| Crystal | System | Functional | Remark | Quadrupole coupling C_Q of ¹⁷O [MHz] | Field-gradient asymmetry η |
|---|---|---|---|---|---|
| a-InGaZnO4 model prepared by cooling at 3 K/ps | O atom (bonded to 2 In, 1 Ga and 1 Zn; 2.95 Å from the defect) at an O vacancy holding one H (charge +1; as H on metal; the missing O was bonded to 2 In, 1 Ga and 1 Zn; nearest metals In at 2.1 Å, Zn at 2.2 Å, Ga at 2.2 Å, In at 2.8 Å and Ga at 3.3 Å) | r2SCAN meta-GGA | such values missed their lab check; a learned potential made the glass; includes a lasting rearrangement of the glass | 3.42 | 0.80 |